Simulation summary

Within DFT-PBEsol, ZrTiSi [I4/mmm] is found to have an electronic DOS in a window of about ±0.2 eV centered on the Fermi energy of 0.873 states/eV per atom, a Voigt–Reuss–Hill shear modulus of 69.79 GPa, a VRH Young's modulus of 179.8 GPa, a Drude ħω_p (rms average over x, y and z) of 3.964 eV, an ab-plane unscreened plasma frequency of 3.961 eV and an unscreened plasma frequency along c of 3.969 eV.